DFT results

ordered Hf2In0.5Ga0.5N (P-6m2, No. 187); PBEsol; second-order elastic constant C33: 261.9 GPa; second-order elastic constant C44: 112.6 GPa; VRH Poisson's ratio: 0.242; longitudinal acoustic velocity (polycrystalline average): 4.960 km s⁻¹; transverse sound velocity v_t of the polycrystalline aggregate: 2.894 km s⁻¹; Debye temperature Θ_D from the average sound velocity: 381.1 K
AlInSc2C (P4/mmm, No. 123); HSEsol; second-order elastic constant C33: 207.2 GPa; second-order elastic constant C44: 111.2 GPa; VRH Poisson's ratio: 0.186
Ga2Pt2ScSr (P-3m1, No. 164); PBEsol; second-order elastic constant C33: 100.1 GPa; second-order elastic constant C44: 21.14 GPa; VRH Poisson's ratio: 0.340; longitudinal acoustic velocity (polycrystalline average): 3.752 km s⁻¹; transverse sound velocity v_t of the polycrystalline aggregate: 1.846 km s⁻¹; Debye temperature Θ_D from the average sound velocity: 226.8 K
CuPd3Pt2 (P4/mmm, No. 123); PBEsol; second-order elastic constant C33: 261.1 GPa; second-order elastic constant C44: 94.85 GPa; VRH Poisson's ratio: 0.363; longitudinal acoustic velocity (polycrystalline average): 4.571 km s⁻¹; transverse sound velocity v_t of the polycrystalline aggregate: 2.120 km s⁻¹; Debye temperature Θ_D from the average sound velocity: 293.8 K
Ag2Pd5La (I4/mmm, No. 139); PBEsol; second-order elastic constant C33: 170.4 GPa; second-order elastic constant C44: 67.13 GPa; VRH Poisson's ratio: 0.357; longitudinal acoustic velocity (polycrystalline average): 4.244 km s⁻¹; transverse sound velocity v_t of the polycrystalline aggregate: 1.999 km s⁻¹; Debye temperature Θ_D from the average sound velocity: 261.8 K
Zn4FeSc5 (P4/mmm, No. 123); r2SCAN; second-order elastic constant C33: 122.1 GPa; second-order elastic constant C44: 70.46 GPa; VRH Poisson's ratio: 0.257; longitudinal acoustic velocity (polycrystalline average): 5.583 km s⁻¹; transverse sound velocity v_t of the polycrystalline aggregate: 3.195 km s⁻¹; Debye temperature Θ_D from the average sound velocity: 405.2 K
Sn4CuTi (P4/mcc, No. 124); r2SCAN; second-order elastic constant C33: 131.3 GPa; second-order elastic constant C44: 13.27 GPa; VRH Poisson's ratio: 0.350; longitudinal acoustic velocity (polycrystalline average): 3.872 km s⁻¹; transverse sound velocity v_t of the polycrystalline aggregate: 1.858 km s⁻¹; Debye temperature Θ_D from the average sound velocity: 225.3 K
Cu5ScY4 (P4/mmm, No. 123); PBEsol; second-order elastic constant C33: 128.7 GPa; second-order elastic constant C44: 42.01 GPa; VRH Poisson's ratio: 0.291; longitudinal acoustic velocity (polycrystalline average): 4.667 km s⁻¹; transverse sound velocity v_t of the polycrystalline aggregate: 2.536 km s⁻¹; Debye temperature Θ_D from the average sound velocity: 313.9 K
CsRb2Au3Sb2 (R-3m); PBEsol; second-order elastic constant C33: 40.68 GPa; second-order elastic constant C44: 11.20 GPa; highest Gamma-point phonon wavenumber of the calculated cell: 189.4 1/cm; VRH Poisson's ratio: 0.296; longitudinal acoustic velocity (polycrystalline average): 2.116 km s⁻¹; transverse sound velocity v_t of the polycrystalline aggregate: 1.140 km s⁻¹
NbTi3S8 (P-3m1, No. 164); GFN1-xTB (tight binding) (remark: doubtful: it relaxed to a cell whose proportions differ from the given one's by over 8%); second-order elastic constant C33: 83.67 GPa; second-order elastic constant C44: 1.52 GPa; highest Gamma-point phonon wavenumber of the calculated cell: 345.2 1/cm; ΔH_mix relative to TiS2 (P-3m1) and NbS2 (P-3m1): 6.548 meV atom⁻¹; VRH Poisson's ratio: 0.364
Rh4Al (I4/m); HSE06; second-order elastic constant C33: 361.6 GPa; second-order elastic constant C44: 157.4 GPa; VRH Poisson's ratio: 0.298
ordered BaPd3Ga0.5Al0.5 (R-3, No. 148); PBEsol; second-order elastic constant C33: 115.0 GPa; second-order elastic constant C44: 12.72 GPa; VRH Poisson's ratio: 0.370; longitudinal acoustic velocity (polycrystalline average): 3.642 km s⁻¹; transverse sound velocity v_t of the polycrystalline aggregate: 1.654 km s⁻¹; Debye temperature Θ_D from the average sound velocity: 201.9 K
Ti4ZnGa11 (P4mm); HSE06; second-order elastic constant C33: 210.6 GPa; second-order elastic constant C44: 65.30 GPa; VRH Poisson's ratio: 0.225
Rh2AgZn3 (P4/mmm); PBEsol; second-order elastic constant C33: 222.1 GPa; second-order elastic constant C44: 88.27 GPa; VRH Poisson's ratio: 0.324; longitudinal acoustic velocity (polycrystalline average): 4.901 km s⁻¹; transverse sound velocity v_t of the polycrystalline aggregate: 2.499 km s⁻¹; Debye temperature Θ_D from the average sound velocity: 347.9 K
HfCs2Br5I (I4mm, No. 107); PBEsol; second-order elastic constant C33: 16.30 GPa; second-order elastic constant C44: 7.59 GPa; VRH Poisson's ratio: 0.264; longitudinal acoustic velocity (polycrystalline average): 1.959 km s⁻¹; transverse sound velocity v_t of the polycrystalline aggregate: 1.110 km s⁻¹; Debye temperature Θ_D from the average sound velocity: 110.9 K
ordered PbS0.25Se0.5Te0.25 (R3m, No. 160); PBEsol; second-order elastic constant C33: 74.43 GPa; second-order elastic constant C44: 47.63 GPa; VRH Poisson's ratio: 0.263; longitudinal acoustic velocity (polycrystalline average): 3.344 km s⁻¹; transverse sound velocity v_t of the polycrystalline aggregate: 1.898 km s⁻¹; Debye temperature Θ_D from the average sound velocity: 204.8 K
Al2GaP2Sb (I-4m2, No. 119); PBEsol; second-order elastic constant C33: 110.5 GPa; second-order elastic constant C44: 48.22 GPa; VRH Poisson's ratio: 0.269; hardness (Vickers, empirical estimate): 5.950 GPa; longitudinal acoustic velocity (polycrystalline average): 5.807 km s⁻¹; transverse sound velocity v_t of the polycrystalline aggregate: 3.263 km s⁻¹
Sc2CF2 (P-3m1, No. 164); vdW-DF3-opt1; second-order elastic constant C33: 51.20 GPa; second-order elastic constant C44: 64.24 GPa; VRH Poisson's ratio: 0.197
Mo2Nb (P-3m1, No. 164); PBEsol; second-order elastic constant C33: 357.1 GPa; second-order elastic constant C44: 125.3 GPa; VRH Poisson's ratio: 0.312; longitudinal acoustic velocity (polycrystalline average): 6.268 km s⁻¹; transverse sound velocity v_t of the polycrystalline aggregate: 3.278 km s⁻¹; Debye temperature Θ_D from the average sound velocity: 433.9 K
Ca3BaSb2O (I4mm, No. 107); r2SCAN; second-order elastic constant C33: 41.91 GPa; second-order elastic constant C44: 22.34 GPa; VRH Poisson's ratio: 0.227; longitudinal acoustic velocity (polycrystalline average): 4.150 km s⁻¹; transverse sound velocity v_t of the polycrystalline aggregate: 2.467 km s⁻¹; Debye temperature Θ_D from the average sound velocity: 266.0 K
Ti2Nb2GaC3 (P63/mmc); HSE06; second-order elastic constant C33: 344.2 GPa; second-order elastic constant C44: 155.7 GPa; VRH Poisson's ratio: 0.207
Ta2RuPdSn2 (I-42d); r2SCAN; second-order elastic constant C33: 255.9 GPa; second-order elastic constant C44: 77.56 GPa; VRH Poisson's ratio: 0.318; longitudinal acoustic velocity (polycrystalline average): 4.839 km s⁻¹; transverse sound velocity v_t of the polycrystalline aggregate: 2.499 km s⁻¹; Debye temperature Θ_D from the average sound velocity: 308.2 K
NbZrN2 (P6_3mc, No. 186); PBEsol; second-order elastic constant C33: 523.1 GPa; second-order elastic constant C44: 173.6 GPa; VRH Poisson's ratio: 0.269
Al2NiRhLa (P4/nmm, No. 129); PBEsol; second-order elastic constant C33: 157.4 GPa; second-order elastic constant C44: 31.84 GPa; VRH Poisson's ratio: 0.356; longitudinal acoustic velocity (polycrystalline average): 4.877 km s⁻¹; transverse sound velocity v_t of the polycrystalline aggregate: 2.305 km s⁻¹; Debye temperature Θ_D from the average sound velocity: 296.1 K